Computed values

r2SCAN meta-GGA gives tetragonal Rh6CoNiAl8 (I4/mmm, no. 139) ((001) in-plane biaxial strain of -1.5%) a perpendicular strain ε_⊥ along the (001) normal of 1.517 %.
DFT-LDA gives tetragonal germanium dioxide a conduction-band effective mass of 0.24 m₀.